DFT results

aluminum gallium niobium nitride (AlGa2Nb3N8) (Pm) by SevenNet-l3i5 (machine-learned potential) -> shear modulus (Hill average) 31.94 GPa, Young's modulus (Hill average) 85.60 GPa, highest zone-centre vibration of the computed cell 857.7 cm⁻¹, energy of mixing from Ga3Nb3N8 and Al3Nb3N8 in the Pm structure -3.535 meV/atom, Poisson's ratio (Hill average) 0.340, longitudinal speed of sound in a polycrystal 5.312 km/s